crystal  space group  theory  result  experimental value
BaCoPuS3  Cmcm, no. 63  DFT (r2SCAN)  Vzz(Ba) 2.54 ×10²¹ V/m²; electric field gradient asymmetry η at the barium nucleus 0.38; Ba quadrupolar coupling constant CQ (absolute value) 14.5 MHz; highest nuclear quadrupole resonance frequency of barium 7.40 MHz; Vzz(Co) -2.83 ×10²¹ V/m²; electric field gradient asymmetry η at the cobalt nucleus 0.42  -
Cm2O2S  P-3m1  DFT (r2SCAN)  absolute local spin moment on curium including SOC 6.18 μB  -
BaSnO3  P2_1/c, no. 14  DFT (r2SCAN)  CBM effective mass 0.41 mₑ  BaSnO3 (Pm-3m): electron mass 0.4 m_e (film, 298 K, from thermopower versus carrier density, La-doped, thermopower modulation)
Zr2IrGa3  Cm, no. 8  DFT (r2SCAN)  C11 233 GPa; C12 112 GPa; C13 86.7 GPa; C22 213 GPa; C23 123 GPa; C33 198 GPa  -